First-principles data

CClF3 (space group Cmc21)
functional: HSE06+D3
calculated smallest valence-to-conduction band gap at the same k-point: 8.694 eV

Al3AgHg4 (space group P4/mmm)
functional: HSEsol+SOC
density of states within about 0.2 eV of the Fermi energy: 0.330 states/eV per atom

CdPd2 (space group P63/mmc)
functional: DFT (LDA)
calculated band gap: 0.00 eV

Sr2TeI2 (space group R-3m)
functional: DFT (LDA)
calculated band gap: 2.49 eV

C18H12N2S2 (space group P-1)
functional: DFT (LDA)
remark: doubtful: it includes the strain energy of another functional's geometry
ΔEf: -0.01 eV/atom

MgY3Rh3Zn2 (space group Amm2)
functional: DFT-PBEsol
volume per atom: 18.8 Å3/atom

Hg4Mg3Se7 (space group R3m), ordered R3m structure with 29% unlike-atom pairs
functional: r²SCAN+D3(BJ)
calculated band gap: 0.23 eV

CaBiAsO6 (space group P312)
functional: DFT-HSE06
ΔEf: -1.57 eV/atom